Computed values

| Formula | System | Theory | Remark | Initial-state Ga 2p core-level binding energy shift relative to the pristine crystal for an atom 3.2 Å from the defect center [eV] | Initial-state Ga 2p BE shift vs. the perfect crystal (avg. of 10 atoms, 3.3 Å from defect center) [eV] |
|---|---|---|---|---|---|
| Ga1 N1 | lead substituting for gallium, charge state +1 | r2SCAN | such values missed their lab check, which had only other elements | 0.44 | 0.44 |